First-principles data

[HISS] Sn on Ga's site with added H near the interface of amorphous HfO2 on amorphous InGa3Zn2O8, 1.2 Å into the amorphous InGa3Zn2O8 from interface 1 (remark: one site in one model; one charge is only metastable; includes a wider rearrangement of the stack; the same calculation in HSE06 missed its lab check): transition level above valence band of amorphous InGa3Zn2O8 (+2/+1) = 5.25 eV
[r²SCAN] N on O's site near the interface of amorphous Al2O3 on amorphous InGa3Zn2O8, 2.5 Å into the amorphous InGa3Zn2O8 from interface 1 (remark: one site in one model; one charge is only metastable; the glass itself may hold the carrier; includes a wider rearrangement of the stack; an unsure charge correction; the same calculation in HSE06 missed its lab check): transition level above valence band of amorphous InGa3Zn2O8 (+5/+4) = 2.11 eV